crystal	symmetry	system	theory	specific surface energy [J/m^2]
CuS	P63mc	(20-21) surface	DFT-r2SCAN	0.57